{"formula": "monoclinic MgHfO3", "sg": "#12", "xc": "r²SCAN", "formation energy per atom [eV/atom]": -3.2}
{"formula": "rhombohedral ordered InP0.75Sb0.25", "sg": "#160", "case": "same cell size and shape as In4As3Sb", "xc": "PET-OMat-S (machine-learned potential)", "remark": "without LO-TO splitting", "highest optical phonon frequency at Γ [cm⁻¹]": 274}
{"formula": "orthorhombic Hg3ZnS2Se2", "sg": "#35", "xc": "B1WC", "calculated lowest direct bandgap [eV]": 0.614}
{"formula": "cubic Mg6TiO8", "sg": "#225", "case": "+1.5% uniaxial strain parallel to [001]", "xc": "rigid-ion Morse (force field)", "remark": "without LO-TO splitting", "highest optical phonon frequency at Γ [cm⁻¹]": 777}
{"formula": "Ga4PN3", "sg": "R3m", "xc": "PET-MAD-S 1.6 (machine-learned potential)", "atomic volume [A^3/atom]": 13}
{"formula": "monoclinic LaAuSO2", "sg": "#4", "xc": "rMGGAC", "calculated band gap [eV]": 1.7}
{"formula": "rhombohedral K2FCl", "sg": "#166", "xc": "r²SCAN", "remark": "without LO-TO splitting", "highest optical phonon frequency at Γ [cm⁻¹]": 201}
{"formula": "orthorhombic In5PAs2Sb2", "sg": "#44", "case": "shear strain of +1.2% between the [100] and [001] directions", "xc": "SCAN0", "remark": "doubtful: the step to a band edge, which was taken from another method's bands, may not hold here", "calculated band gap [eV]": 0.9}
{"formula": "tetragonal LaCo2Ge2", "sg": "#139", "xc": "PET-OMat-S (machine-learned potential)", "max. Γ phonon freq. (computed cell) [cm⁻¹]": 270.9}
{"formula": "rhombohedral Mg5ZnS3Se3", "sg": "#146", "xc": "GGA-PBEsol", "formation energy per atom [eV/atom]": -1.2}
{"formula": "rhombohedral ordered Mg0.25Cd0.75Ge2", "sg": "#166", "xc": "MACE-MPA-0 (machine-learned potential)", "elastic Debye temperature θD [K]": 155.9}
{"formula": "V5Si", "sg": "R-3m", "case": "on the lattice of Ti5Si", "xc": "HSE", "calculated band gap [eV]": 0.0}